PET-OMat-S (machine-learned potential) predicts that a zinc substitutional on sodium (ZnNa) (site 2 of 2) in potassium sodium bismuth bromide KNa2BiBr6 (R3, rhombohedral) (substituted fraction x = 1/6) has a ΔE_sub of 2.8 eV. LDA predicts that an indium substitutional on tin (InSn) (site 1 of 4) in ordered SnS0.5Se1.5 (P3m1, trigonal) (substituted fraction x = 1/12) (remark: doubtful: it includes the strain energy of another functional's geometry) has a ΔE_sub of 0.5 eV. OFR2 predicts that an iridium substitutional on tungsten (IrW) in hafnium tungsten silicide HfWSi (Pnma, orthorhombic) (substituted fraction x = 1/8) (remark: doubtful: it includes the strain energy of another functional's geometry) has a ΔE_sub of -0.2 eV. HSE predicts that Cd substituting for Ag (site 1 of 2) in BaAg2SnSe3Te (P1) (1 in 8) (remark: doubtful: it includes the strain energy of another functional's geometry) has a ΔE_sub of 0.5 eV.